Computed values

Within PBEsol+D3(BJ), wurtzite CdS in #186 is found to have a ΔE_f of -0.7 eV/atom. In the lab, CdS (P63mc) shows a formation enthalpy of -144 kJ/mol (298 K).
KTlCl2 in P4/mmm was studied in DFT-PBE, where its average electronic part of the relative permittivity equals 3.239 and its zero-frequency electronic refractive index (directional average) equals 1.800.
Within DFT-PBEsol, the (110) surface plane of BeNi in #221 (9.1 Å slab) is found to have a vacuum work function of 5.3 eV.
LiZr in #129 was studied in DFT-PBEsol, where its average DOS within approximately ±0.2 eV of the Fermi level equals 0.879 states/eV per atom and its average electron speed at the Fermi level equals 2.541 10⁵ m/s.
Within DFT-PBEsol, As2CCa2Y2 in #187 is found to have a G_Hill of 24.96 GPa, a Young's modulus (Voigt–Reuss–Hill average) of 66.01 GPa, a C11 of 94.79 GPa, a C12 of 63.30 GPa, a C13 of 31.18 GPa and a C33 of 117.1 GPa.
Within AM05, PtRh3 in #221 is found to have an average DOS within approximately ±0.4 eV of the Fermi level of 1.490 states/eV per atom.
The (100) surface of RbLiS in P4/nmm (10.9 Å film) was studied in HSE06@PBE, where its calculated E_g equals 3.2 eV.
Within DFT-r2SCAN, the Be_{Si}[0] defect in BeSiZr in #194 (periodic cell with 24 atoms) is found to have a calculated HOMO-LUMO energy gap ΔE_HL of 0.000 eV.
Within DFT-PBE, the (100) surface plane of Al3As3Ga2P2 in #44 (4.0 Å slab) is found to have a conduction band minimum below the vacuum level of 3.7 eV.
Within SCAN, orthorhombic GePd is found to have an average DOS within approximately ±0.4 eV of the Fermi level of 0.271 states/eV per atom.
Cd4S2SeTe in #25 was studied in DFT-HSE06 (remark: doubtful: it includes the strain energy of another functional's geometry), where its ΔH_mix relative to Cd4Se3Te (Pmm2) and Cd4S3Te (Pmm2) equals 5.431 meV per atom.
Within vdW-DF-cx, the (11-20) surface plane of NiPt in #187 (9.4 Å slab) is found to have a magnetic moment per atom of 0.5 Bohr magnetons per atom.
Within DFT-PBE, the (100) surface of HfO2 in Pca21 (7.9 Å film) is found to have a γ_surf of 1.2 J m⁻².
Within WC, the (11-20) surface plane of CHgOSn in #160 (14.5 Å slab) (remark: doubtful: it includes the strain energy of another functional's geometry) is found to have a γ_surf of 1.5 J m⁻².
Within r²SCAN+D3(BJ), the As_{Se} defect (site 3 of 4) in NbSe8TaW2 in #25 (substituted fraction x = 1/16) is found to have an average DOS within approximately ±0.4 eV of the Fermi level of 0.344 states/eV per atom.
Mo2S3Te in #8 was studied in r²SCAN+D3(BJ), where its lattice parameter along the a axis equals 13.17 Å, its lattice constant b equals 3.260 Å, its lattice parameter c equals 11.20 Å, its crystal density equals 5.786 g/cm3, its mean nearest-neighbour (NN) spacing equals 2.446 Å and its β (conventional cell) equals 97.09 °.